DFT results

low-density a-InGaZnO₄ model with ρ = 5.53 g·cm⁻³, In atom (neighbours O at 2.06, 2.06, 2.09, 2.18 and 2.23 Å; nearest metal Zn at 2.89 Å; 3.54 Å from the defect) at an O vacancy holding one H (charge 0; as H on metal; the missing O was bonded to 1 In and 2 Ga; nearest metals Ga at 1.6 Å, In at 2.1 Å, Ga at 2.4 Å, In at 3.5 Å and Zn at 3.5 Å)
functional: LAK on r2SCAN geometries
remark: a learned potential made the glass; this form is never the stable one in HSE06
site-projected s spin magnetisation (PAW sphere): 0.001 electrons
spin-up minus spin-down p occupancy of the atom's PAW sphere: 0.003 electrons
d-projected spin population within the atomic PAW sphere: 0.002 electrons